Calculated properties

Compound; Space group; Functional; G_VRH [GPa]; Hill-averaged Young's modulus [GPa]; νH
Sb2SeTe2; No. 10; PET-OMAD-S+D3(BJ) (machine-learned potential); 19.73; 52.01; 0.318